Calculated properties

Calculations on gaseous Ti2(OiPr)6Cl2 in the saturated vapor over solid Ti2(OiPr)6Cl2 (molecular crystal structure, sp. gr. P43212, primitive cell containing 4 f.u.) with rev-vdW-DF2 (remark: this method missed its lab check on differences between like compounds; melting and decomposition are ignored; this method overstates metal-organics' vapor pressures, on average over tenfold; a very soft mode may overstate the entropy and pressure; this functional's sublimation energies depend on the pseudopotentials) yield a mole fraction at T(P_vap = 1 Torr) of 1.6e-06.